Calculated properties

Calculations on monoclinic Ca2Rh2Zn in C2/c with r2SCAN yield an abs. cross section per particle volume (small sphere in water, 400–700 nm) of 18 μm²/μm³ and an abs. cross section per particle volume (small sphere in water, 700–1350 nm) of 6.6 μm²/μm³. With r2SCAN, we obtain for trigonal Ba2PdSn6 in P-3m1 an abs. cross section per particle volume (small sphere in water, 400–700 nm) of 15 μm²/μm³ and an abs. cross section per particle volume (small sphere in water, 700–1350 nm) of 4.6 μm²/μm³. Calculations on tetragonal ZrPd6Ag in P4/mmm with r2SCAN yield an abs. cross section per particle volume (small sphere in water, 400–700 nm) of 11 μm²/μm³ and an abs. cross section per particle volume (small sphere in water, 700–1350 nm) of 6.2 μm²/μm³. Calculations on orthorhombic ScPtGa in Pnma with r2SCAN yield an abs. cross section per particle volume (small sphere in water, 400–700 nm) of 17 μm²/μm³ and an abs. cross section per particle volume (small sphere in water, 700–1350 nm) of 7.5 μm²/μm³. With r2SCAN, we obtain for tetragonal V2NiRh5 in I4/mmm an abs. cross section per particle volume (small sphere in water, 400–700 nm) of 6.1 μm²/μm³ and an abs. cross section per particle volume (small sphere in water, 700–1350 nm) of 1.9 μm²/μm³. Calculations on L12 MgAg3 with r2SCAN yield an abs. cross section per particle volume (small sphere in water, 400–700 nm) of 30 μm²/μm³ and an abs. cross section per particle volume (small sphere in water, 700–1350 nm) of 0.49 μm²/μm³. Calculations on rhombohedral SrAg4Bi2 in R-3m with r2SCAN yield an abs. cross section per particle volume (small sphere in water, 400–700 nm) of 13 μm²/μm³ and an abs. cross section per particle volume (small sphere in water, 700–1350 nm) of 3.0 μm²/μm³. With r2SCAN, we obtain for hexagonal ScZr11 in P6/mmm an abs. cross section per particle volume (small sphere in water, 400–700 nm) of 13 μm²/μm³ and an abs. cross section per particle volume (small sphere in water, 700–1350 nm) of 4.4 μm²/μm³. With r2SCAN, we obtain for rhombohedral K2Pd3As in R-3m an abs. cross section per particle volume (small sphere in water, 400–700 nm) of 17 μm²/μm³ and an abs. cross section per particle volume (small sphere in water, 700–1350 nm) of 11 μm²/μm³. With r2SCAN, we obtain for tetragonal Sr5Pt2Sn in I4/mcm an abs. cross section per particle volume (small sphere in water, 400–700 nm) of 24 μm²/μm³ and an abs. cross section per particle volume (small sphere in water, 700–1350 nm) of 8.2 μm²/μm³. Calculations on tetragonal Pd8In2As in P4/mmm with r2SCAN yield an abs. cross section per particle volume (small sphere in water, 400–700 nm) of 17 μm²/μm³ and an abs. cross section per particle volume (small sphere in water, 700–1350 nm) of 3.3 μm²/μm³. With r2SCAN, we obtain for orthorhombic Sc3Hf in Imm2 an abs. cross section per particle volume (small sphere in water, 400–700 nm) of 15 μm²/μm³ and an abs. cross section per particle volume (small sphere in water, 700–1350 nm) of 5.7 μm²/μm³. With r2SCAN, we obtain for monoclinic TaNb4Se2S2 in C2/m an abs. cross section per particle volume (small sphere in water, 400–700 nm) of 15 μm²/μm³ and an abs. cross section per particle volume (small sphere in water, 700–1350 nm) of 5.9 μm²/μm³. With r2SCAN, we obtain for ZrAuGe2 in P4/nmm an abs. cross section per particle volume (small sphere in water, 400–700 nm) of 12 μm²/μm³ and an abs. cross section per particle volume (small sphere in water, 700–1350 nm) of 3.9 μm²/μm³. With r2SCAN, we obtain for tetragonal CaSc2 in P4/nmm an abs. cross section per particle volume (small sphere in water, 400–700 nm) of 35 μm²/μm³ and an abs. cross section per particle volume (small sphere in water, 700–1350 nm) of 6.3 μm²/μm³. Calculations on tetragonal Mg2Ir5B2As in P4/mbm with r2SCAN yield an abs. cross section per particle volume (small sphere in water, 400–700 nm) of 13 μm²/μm³ and an abs. cross section per particle volume (small sphere in water, 700–1350 nm) of 6.5 μm²/μm³. Calculations on orthorhombic La2Au3Al4Si2 in Cmmm with r2SCAN yield an abs. cross section per particle volume (small sphere in water, 400–700 nm) of 17 μm²/μm³ and an abs. cross section per particle volume (small sphere in water, 700–1350 nm) of 6.3 μm²/μm³. Calculations on tetragonal Ba2PtO4 in I4/mmm with r2SCAN yield an abs. cross section per particle volume (small sphere in water, 400–700 nm) of 14 μm²/μm³ and an abs. cross section per particle volume (small sphere in water, 700–1350 nm) of 15 μm²/μm³. With r2SCAN, we obtain for hexagonal YPdPb in P-62m an abs. cross section per particle volume (small sphere in water, 400–700 nm) of 14 μm²/μm³ and an abs. cross section per particle volume (small sphere in water, 700–1350 nm) of 3.5 μm²/μm³. With r2SCAN, we obtain for BaAuAl2 in Cmcm an abs. cross section per particle volume (small sphere in water, 400–700 nm) of 21 μm²/μm³ and an abs. cross section per particle volume (small sphere in water, 700–1350 nm) of 7.8 μm²/μm³. Calculations on tetragonal Ta5RuPt4 in P4/mmm with r2SCAN yield an abs. cross section per particle volume (small sphere in water, 400–700 nm) of 13 μm²/μm³ and an abs. cross section per particle volume (small sphere in water, 700–1350 nm) of 4.6 μm²/μm³. With r2SCAN, we obtain for monoclinic La3Rh2Sn4 in C2/m an abs. cross section per particle volume (small sphere in water, 400–700 nm) of 16 μm²/μm³ and an abs. cross section per particle volume (small sphere in water, 700–1350 nm) of 5.9 μm²/μm³. Calculations on monoclinic Ti6C5O in C2/m with r2SCAN yield an abs. cross section per particle volume (small sphere in water, 400–700 nm) of 11 μm²/μm³ and an abs. cross section per particle volume (small sphere in water, 700–1350 nm) of 10 μm²/μm³. Calculations on tetragonal Hf3Co2Ru in P4/mmm with r2SCAN yield an abs. cross section per particle volume (small sphere in water, 400–700 nm) of 10 μm²/μm³ and an abs. cross section per particle volume (small sphere in water, 700–1350 nm) of 6.1 μm²/μm³. With r2SCAN, we obtain for Ti3NbRu4 in Pmmm an abs. cross section per particle volume (small sphere in water, 400–700 nm) of 6.4 μm²/μm³ and an abs. cross section per particle volume (small sphere in water, 700–1350 nm) of 3.7 μm²/μm³. With r2SCAN, we obtain for Sr2Ag3GaSn4 in P-4m2 an abs. cross section per particle volume (small sphere in water, 400–700 nm) of 16 μm²/μm³ and an abs. cross section per particle volume (small sphere in water, 700–1350 nm) of 5.8 μm²/μm³. Calculations on tetragonal VCoRh2 in P4/mmm with r2SCAN yield an abs. cross section per particle volume (small sphere in water, 400–700 nm) of 7.2 μm²/μm³ and an abs. cross section per particle volume (small sphere in water, 700–1350 nm) of 2.5 μm²/μm³. Calculations on Sc4GePSe2 in P2/m with r2SCAN yield an abs. cross section per particle volume (small sphere in water, 400–700 nm) of 15 μm²/μm³ and an abs. cross section per particle volume (small sphere in water, 700–1350 nm) of 6.6 μm²/μm³. Calculations on Sc4Rh3Ge in Pmmm with r2SCAN yield an abs. cross section per particle volume (small sphere in water, 400–700 nm) of 20 μm²/μm³ and an abs. cross section per particle volume (small sphere in water, 700–1350 nm) of 5.4 μm²/μm³. With r2SCAN, we obtain for monoclinic Zr3Pd4Cu2 in C2/m an abs. cross section per particle volume (small sphere in water, 400–700 nm) of 11 μm²/μm³ and an abs. cross section per particle volume (small sphere in water, 700–1350 nm) of 5.4 μm²/μm³. Calculations on rhombohedral Y8As3Te4Se in R-3m with r2SCAN+rVV10 yield an abs. cross section per particle volume (small sphere in water, 400–700 nm) of 13 μm²/μm³ and an abs. cross section per particle volume (small sphere in water, 700–1350 nm) of 17 μm²/μm³. With r2SCAN, we obtain for orthorhombic Ba3Sn9Bi2 in Immm an abs. cross section per particle volume (small sphere in water, 400–700 nm) of 12 μm²/μm³ and an abs. cross section per particle volume (small sphere in water, 700–1350 nm) of 3.7 μm²/μm³.